First-principles data

Within DFT (r2SCAN), Sr2Mg2AgAu3Zn2 [No. 5] (remark: doubtful: it includes the strain energy of another functional's geometry) is found to have an energy of mixing from SrMgAg2Zn and SrMgAu2Zn in the Imm2 structure of -14.03 meV/atom.